Calculated properties

| Compound | System | Functional | Remark | Result |
|---|---|---|---|---|
| a-InZnO (In:Zn = 2:1) | O atom (bonded to 1 In and 2 Zn at 1.92 to 2.08 Å), non-defective cell, melt-quench realization 4 | LAK on r2SCAN geometries | such values missed their lab check; a learned potential made the glass | quadrupole coupling C_Q of ¹⁷O 3.89 MHz |
| a-GaZnO (Ga:Zn = 1:2) | O atom (bonded to 1 Ga and 2 Zn; 2.85 Å from the defect) at an O vacancy holding one H (charge +1; as H on metal; the missing O was bonded to 1 Ga and 3 Zn; nearest metals Ga at 1.8 Å, Zn at 2.3 Å, Zn at 2.4 Å, Zn at 2.5 Å and Zn at 3.6 Å) | r2SCAN meta-GGA | such values missed their lab check; a learned potential made the glass | quadrupole coupling C_Q of ¹⁷O -4.36 MHz; field-gradient asymmetry η 0.83 |
| amorphous InGaZnO_x (In/Ga/Zn molar ratio 1/4/1) | O atom (bonded to 3 Ga; 2.83 Å from the defect) at an O vacancy (charge +2; the missing O was bonded to 1 In, 1 Ga and 1 Zn; nearest metals Ga at 2.0 Å, Zn at 2.3 Å, In at 2.8 Å, Ga at 3.1 Å and Zn at 3.1 Å) | LAK on r2SCAN geometries | such values missed their lab check; a learned potential made the glass; includes a lasting rearrangement of the glass | quadrupole coupling C_Q of ¹⁷O 5.14 MHz |
| amorphous In-Ga-Zn oxide (In:Ga:Zn = 2:1:2) | O atom (bonded to 1 In, 1 Ga and 1 Zn at 1.80 to 2.20 Å), defect-free, quenched sample 7 | r2SCAN with semicore states | such values missed their lab check; a learned potential made the glass; the sign means little, as η is near 1 | quadrupole coupling C_Q of ¹⁷O 3.64 MHz |
| amorphous InGaZnO_x (In/Ga/Zn molar ratio 1/2/1) | O atom (bonded to 2 In and 1 Ga; 2.33 Å from the defect) at interstitial H (charge -1; as a hydroxyl; nearest metals Ga at 2.4 Å, Ga at 2.4 Å, In at 2.8 Å, Ga at 2.9 Å and Ga at 3.0 Å) | HSE06 on r2SCAN geometries | such values missed their lab check; a learned potential made the glass; it may ionize in a larger cell; metals trap two of the electrons, and in HSE06 such forms are almost never as stable as charge +1; includes a lasting rearrangement of the glass; the sign means little, as η is near 1 | quadrupole coupling C_Q of ¹⁷O 5.00 MHz |
| a-GaZnO (Ga:Zn = 5:1) | O atom (bonded to 3 Ga; 3.03 Å from the defect) at interstitial H (charge -1; as a hydroxyl; nearest metals Zn at 2.5 Å, Ga at 2.5 Å, Ga at 2.6 Å, Ga at 2.6 Å and Ga at 2.8 Å) | LAK on r2SCAN geometries | such values missed their lab check; a learned potential made the glass; metals trap two of the electrons | quadrupole coupling C_Q of ¹⁷O 4.50 MHz |
| amorphous phase of InGaZnO$_{4}$ (3 K/ps quench) | O atom (bonded to 2 In and 1 Zn; 3.46 Å from the defect) at an O vacancy holding one H (charge -1; as H on metal; the missing O was bonded to 2 In and 2 Zn; nearest metals In at 1.7 Å, Zn at 1.9 Å, In at 2.1 Å, Zn at 2.4 Å and Ga at 3.4 Å) | HSE06 on r2SCAN geometries | such values missed their lab check; a learned potential made the glass; it may ionize in a larger cell; metals trap two of the electrons, and in HSE06 such forms are almost never as stable as charge +1 | quadrupole coupling C_Q of ¹⁷O 5.98 MHz |
| amorphous InGaZnO_x (In/Ga/Zn molar ratio 3/2/1) | O atom (bonded to 2 In and 2 Ga at 1.90 to 2.27 Å), non-defective cell, melt-quench realization 3 | LAK on r2SCAN geometries | such values missed their lab check; a learned potential made the glass; the sign means little, as η is near 1 | quadrupole coupling C_Q of ¹⁷O 3.08 MHz |
| amorphous InGaZnO_x (In/Ga/Zn molar ratio 4/1/1) | O atom (bonded to 1 In, 1 Ga and 1 Zn; to 3 In and 1 Ga without the defect; 2.33 Å from the defect) at an O vacancy with one H 4.1 Å away (charge -1; as H on metal; the missing O was bonded to 3 In and 1 Ga; the metals nearest to the vacant site are In at 1.6 Å, In at 1.7 Å, In at 2.5 Å, In at 3.3 Å and In at 3.4 Å) | r2SCAN meta-GGA | such values missed their lab check; a learned potential made the glass; it may ionize in a larger cell; metals trap two of the electrons, and in HSE06 such forms are almost never as stable as charge +1 | quadrupole coupling C_Q of ¹⁷O 2.89 MHz; field-gradient asymmetry η 0.29 |
| a-InGaO (In:Ga = 2:1) | O atom (bonded to 3 In and 1 Ga; 3.29 Å from the defect) at interstitial H (charge -1; as a hydroxyl; nearest metals In at 2.6 Å, In at 2.6 Å, Ga at 2.8 Å, Ga at 2.9 Å and In at 2.9 Å) | LAK on r2SCAN geometries | such values missed their lab check; a learned potential made the glass; it may ionize in a larger cell; metals trap two of the electrons, and in HSE06 such forms are almost never as stable as charge +1; includes a lasting rearrangement of the glass; the sign means little, as η is near 1 | quadrupole coupling C_Q of ¹⁷O 3.00 MHz |
| a-GaZnO (Ga:Zn = 1:1) | O atom (neighbours Ga at 1.86 Å (which has 4 O), Ga at 1.98 Å (5 O), Zn at 2.01 Å (4 O), Zn at 2.18 Å (5 O); 3.94 Å from the defect) at interstitial H (charge -1; as H on metal; nearest metals Zn at 1.6 Å, Zn at 1.7 Å, Ga at 3.2 Å, Ga at 3.2 Å and Ga at 3.5 Å) | r2SCAN meta-GGA | such values missed their lab check; a learned potential made the glass; usually not the lowest form at this charge; includes a lasting rearrangement of the glass; the sign means little, as η is near 1 | quadrupole coupling C_Q of ¹⁷O 3.06 MHz; field-gradient asymmetry η 0.89 |
| amorphous In-Ga-Zn oxide (In:Ga:Zn = 2:3:1) | O atom (bonded to 3 In and 1 Ga at 1.99 to 2.18 Å), defect-free, quenched sample 5 | r2SCAN with semicore states | such values missed their lab check; a learned potential made the glass | quadrupole coupling C_Q of ¹⁷O 0.88 MHz |